HSE12s gives a (001) slab of FePt2 (space group I4/mmm) (17.0 Å film) a computed VBM–CBM gap of 0.00 eV.